Calculated properties

Within r2SCAN+SOC, the neutral Vac_Ca defect in tetragonal calcium lanthanum palladium arsenide CaLaPd5As2 (P4/mmm) (36-atom host supercell, chemical potentials taken from the elemental phases) (remark: doubtful: it includes the strain energy of another functional's geometry) is found to have an energy of formation of 3.49 eV.
monoclinic intermetallic Sr8RhAu2 (C2/m) was studied in GGA-PBEsol, where its ΔE_f equals -0.35 eV per atom.
Within HSEsol, monoclinic lead tin telluride PbSn5Te6 (C2/m) (remark: doubtful) is found to have a hole effective mass (harmonic mean over directions) of 0.050 m_0.
Within GGA-PBEsol, Ca substituting for K in KLaTa2O6 (Fm-3m) (1 in 4) is found to have an electronic density of states near the Fermi level (within about 0.4 eV) of 0.308 states/eV per atom.
The neutral Vac_O defect (next to 1 Hf) in orthorhombic strontium hafnium cobalt oxide Sr4HfCoO8 (Cmmm) (28-atom host supercell) was studied in r2SCAN+rVV10, where its net spin magnetisation per cell equals 8 Bohr magnetons and its largest local spin magnetic moment μ_spin equals 3.011 Bohr magnetons.
trigonal BaCa2MgSn2O8 (P-3) was studied in LDA (remark: doubtful), where its hole effective mass (harmonic mean over directions) equals 2.048 m_0.
orthorhombic Na2SnICl3 (Amm2) was studied in GGA-PBEsol, where its volumetric mass density equals 3.316 g cm⁻³, its mean nearest-neighbour (NN) spacing equals 2.857 Å, its cell parameter a equals 4.126 Å, its unit cell dimension b equals 12.12 Å, its lattice parameter c equals 7.968 Å and its mean nearest-neighbour (NN) distance of iodine for a coordination number of 4 equals 3.202 Å.
rhombohedral strontium magnesium selenide SrMgSe2(10-10) (R-3m) (t_film = 9.5 Å) was studied in PBEsol+D3 (remark: doubtful: the cells may differ in a second way, such as a distortion that only some of them made, so their differences needn't come from the stated change), where its CBM depth below vacuum equals 3.36 eV.